crystal & symmetry & system & theory & remark & result \\
\hline
gaseous Nb(NH2)⁻ & - & quartet, anion of: amidoniobium & ωB97X-D3(BJ) & - & ZPVE 0.626 eV \\
initially clean monoclinic HfO₂(1̄11) with 0.8 O per nm² each replaced by 2 F & - & reaction O(surface) + 2 HF(g) → 2 F(surface) + H2O(g), 1.31 nm² cell & r2SCAN+rVV10 & not checked against measurements & ΔEr averaged over coverage from 0 to this value -2.70 eV \\
bare Rh(111) & - & C atom (in CH3; bonded to 3 H, and to 2 Rh of the surface) of reacted SiMe3Cl (split into C2H6Si (on Rh), CH3 (on Rh) and Cl (on Rh)), coverage 1.01 per nm² & RPBE ΔSCF on r2SCAN+rVV10 geometries & not checked against measurements; other products may be lower & ΔBE(C 1s) vs. C bonded to 3 H and Si in Me3SiCl(g) after adding Φ of the adsorbate-free surface -1.24 eV \\
gas-phase dissociation YCl3(NCMe)⁻ → YCl3⁻ + MeCN & - & NCMe: acetonitrile & ωB97M-V//ωB97X-D3(BJ) & not checked against measurements & ΔE_diss(0 K) 1.20 eV \\
α-cristobalite SiO2(101) with 4.9 single silanols per nm² & - & Hf atom (in C6H20Hf2N3O3; bonded to 2 O and 3 N) of the adsorbed product of the step Hf-O-H* + Hf(NMe2)4 → Hf-O-Hf(NMe2)3* + HNMe2 (earlier: HfCl4 binds at O-H and loses Cl as HCl, then H2O replaces the grafted group's Cl with OH, releasing HCl (three times)), coverage 0.61 per nm² & r2SCAN+rVV10 & the product may have lower forms & smallest bond length d(Hf–O) 2.01 Å; max. Hf-O bond distance 2.34 Å; smallest bond length d(Hf–N) 2.03 Å; max. Hf-N bond distance 2.14 Å; vertical distance above the highest heavy atom of the adsorbate-free surface 2.7 Å \\
carbon-bridged OSG (SiCOH) with bridging CH₂:O = 1:3 (model Si₃₂C₁₆O₄₈H₃₂) & - & one Ne atom, at one cell's lowest site, centred 2.53 Å from the nearest atom of the undisturbed glass, closest contact Ne to H 2.58 Å, at rest & r2SCAN+rVV10 & the glass is a bond-switching model & highest harmonic vibrational wavenumber of the guest in the rigid glass 70 cm-1; harmonic wavenumber ν̃ of the 2nd highest guest mode in a rigid glass matrix 50 cm-1; 3rd highest guest harmonic frequency in the frozen-host approximation 40 cm-1 \\
the gas-phase reaction C6H5NH2 + Si(OCH3)(OSiH3)3 → CH3OH + Si(OSiH3)3(NHC6H5) & - & second reactant: a molecular model of a methoxy group; surface modeled: silica & transition-state theory with Eckart tunneling on ωB97M-V//ωB97X-D3(BJ) & not checked against measurements & decadic logarithm of the reaction rate constant in cm³ per molecule per second at 100 °C in the high-pressure limit -36.1; decadic logarithm of the reaction rate constant in cm³ per molecule per second at 200 °C in the high-pressure limit -32.3; decadic logarithm of the reaction rate constant in cm³ per molecule per second at 300 °C in the high-pressure limit -29.8; decadic logarithm of the reaction rate constant in cm³ per molecule per second at 400 °C in the high-pressure limit -28.0 \\
BH₂Cl* → BH₂* + Cl* on Ni(111) & - & - & rev-vdW-DF2 & not checked against measurements & surface reaction energy ΔE, each adsorbate in its own cell -0.34 eV \\
bare W(110) & - & MoOCl4 adsorbed on a full inhibitor layer of acetylacetone (enol) (bound by Hacac → C5H7O2* + ½ H2; 2.7 per nm²), 1.48 nm² cell, gas at 10 Pa & transition-state theory on r2SCAN+rVV10 & not checked against measurements; each molecule is taken to wait as the bound ion; the adsorbed precursor is ionized, so this holds only at about one per cell; with estimated vibrations & log₁₀ of the equilibrium fractional surface coverage of the undissociated molecule at 400 °C, reactions excluded -0.3 \\
the (023) twin boundary in C54 TiSi2 & - & with a the shortest axis and c the longest & RPBE & not checked against measurements & GBE (grain boundary energy) 1.457 J/m^2 \\
the aqueous equilibrium [Ag(H2O)5]⁺ + CH2N5⁻ ⇌ [Ag(CH2N5)(H2O)] + 4 H2O & - & ligand, in any protonation state: 5-aminotetrazolate & PBE0-D3(BJ)/SMD//B3LYP-D4 with no outer waters & the same calculation in ωB97M-V/SMD missed its lab check; the method's mean absolute error on like measurements is 8.8 log units; a structure keeps a stray imaginary mode & log10 of the complex formation constant at 25 °C 10.9 \\
amorphous In-Ga-O with In:Ga = 1:1 & - & Ga atom (bonded to 4 O; to 5 O without the defect; 2.98 Å from the defect) at interstitial H (charge -1; as H on metal; nearest metals Ga at 1.7 Å, In at 2.0 Å, In at 2.7 Å, Ga at 3.0 Å and In at 3.6 Å) & r²SCAN & such values missed their lab check; a learned potential made the glass; usually not the lowest form at this charge & ⁷¹Ga QCC (C_Q) -14.1 MHz; quadrupole asymmetry parameter η 0.46 \\
bare Cu(111) & - & reaction Hf(NEtMe)4 → C12H31HfN4* + H* (by C-H scission; Hf(NEtMe)4 = tetrakis(ethylmethylamido)hafnium) at a full inhibitor layer of acetic acid (bound by AcOH → C2H3O2* + ½ H2; 6.7 per nm²), less one molecule per cell,, 1.48 nm² cell, gas at 10 Pa & transition-state theory on rev-vdW-DF2//r2SCAN+rVV10 & not checked against measurements; a product has no bond to the surface, and might desorb; an unconfirmed saddle; assumes that the H is carried off; the inhibitors move aside, over an unknown barrier; with estimated vibrations & log10 of the net rate per site in s⁻¹ at 150 °C, ignoring competing reactions -14.6; log10 of the net rate per site in s⁻¹ at 250 °C, ignoring competing reactions -12.6; log10 of the net rate per site in s⁻¹ at 350 °C, ignoring competing reactions -11.2 \\
monoclinic HfO₂ of space group P21/c doped with La (6.25% of cation sites) and Y (6.25% of cation sites), compensated by vacancies on 3.12% of O sites & - & stress-free, one quasi-random Hf28La2Y2O62 cell & r²SCAN & not checked against measurements & calculated bandgap energy (counting any defect levels) 3.98 eV \\
first intermediate in the aqueous cleavage of the Si-O bond of Si(OSiH3)2(OH)-OSiH3 (a cluster model of SiO2) by water (helped by H2PO4⁻) & - & 3 further explicit waters, etchant at 1 mol/L, associative path; at this point: adduct & B3LYP-D4/C-PCM & - & internuclear distance of the scissile Si–O bond to the leaving group 1.676 Å \\
gaseous SbOBr2⁺ & - & singlet, rearranged, cation of: dibromooxoantimony & ωB97X-D3(BJ) & - & ZPVE 0.124 eV \\
gas-phase reaction [AlMe2(NH2)]2 → 2 AlMe2(NH2) & - & - & a collision-limit estimate on r2SCAN-D4//PBE0-D3(BJ) & not checked against measurements & log10 of the upper-bound first-order rate constant (s⁻¹) in the high-pressure limit at 200 °C -6.1; log10 of the upper-bound first-order rate constant (s⁻¹) in the high-pressure limit at 300 °C -1.6; log10 of the upper-bound first-order rate constant (s⁻¹) in the high-pressure limit at 400 °C 1.6 \\
gaseous Sn(allyl)2 & - & name: bis(allyl)tin & ωB97M-V//ωB97X-D3(BJ) & - & C 2p AO contribution to the ionized MO (vertical ionization) 53 %; Sn 5p AO contribution to the ionized MO (vertical ionization) 29 %; Sn 5s AO contribution to the ionized MO (vertical ionization) 11 %; RMS radius of the orbital vacated by vertical ionization 2.4 Å \\
amorphous indium gallium zinc oxide with an atomic ratio of In:Ga:Zn = 2:1:3 & - & In atom (neighbours O at 2.09, 2.10, 2.12, 2.19, 2.30 and 2.30 Å; nearest metal Zn at 3.03 Å; 2.33 Å from the defect) at interstitial H (charge +1; as a hydroxyl; nearest metals In at 2.3 Å, Zn at 2.5 Å, In at 2.6 Å, Zn at 3.0 Å and In at 3.1 Å) & LAK ΔSCF on r2SCAN geometries & not checked against measurements; a learned potential made the glass; without the cell's charged background, about 0.2 eV higher per unit of positive charge & In 3d binding energy relative to the average for indium in the defect-free film -0.53 eV \\
Al₂O₃ (amorphous, bare surface) & - & surface Al atom (bonded to 4 O, and to F of the adsorbate; 2.4 Å below the adsorbate-free surface's top heavy atom) beside intact adsorbed HF, coverage 0.90 per nm² & r2SCAN on r2SCAN+rVV10 geometries & one small patch, and a learned potential made the glass; at best metastable, as a reacted form is lower & ground-state Bader charge of Al 2.51 e; Bader charge on Al in the core-hole state, including the charge of the hole 2.96 e \\
Re3B & Cmcm & r2SCAN structure, axes a < c < b & HSE06 + Boltzmann transport with a constant mean free path & the same calculation in r2SCAN missed its lab check; so anisotropic that a polycrystal's value can lie far from the mean & 295 K Hall concentration (unsigned, from the mean Hall coefficient) 4.87 ×10²² cm⁻³; Hall mobility at 295 K normalized to a 1 nm mean free path 1.36 cm² V⁻¹ s⁻¹ \\
intermetallic RuAl & Pm3̄m, #221 & off-center H on the Ru site & r²SCAN & not checked against measurements & relative formation energy of H (most stable site = 0) under extreme Ru-rich conditions, at which a native defect forms at no energy cost 1.46 eV; relative formation energy of H (most stable site = 0) under extreme Al-rich conditions, at which a native defect forms at no energy cost 0.51 eV; defect formation energy relative to the lowest-energy H site, with chemical potentials halfway between their extremes 0.99 eV \\
Al & Fm3̄m, #225 & in tension along [210], other stresses relaxed & GGA-PBEsol & - & Cauchy stress at 15% tensile strain 5.54 GPa; Cauchy stress at 16.2% tensile strain 5.46 GPa; Cauchy stress at 17.5% tensile strain 5.22 GPa \\
amorphous In-Ga oxide (In:Ga = 3:1) & - & O atom (bonded to 3 In and 1 Ga; 3.91 Å from the defect) at an O vacancy (charge +2; the missing O was bonded to 4 In and 1 Ga; nearest metals Ga at 2.2 Å, In at 2.2 Å, In at 2.4 Å, In at 2.5 Å and In at 2.6 Å) & LAK on r2SCAN geometries & such values missed their lab check; a learned potential made the glass; includes a lasting rearrangement of the glass; the sign means little, as η is near 1 & C_Q(¹⁷O) 3.13 MHz \\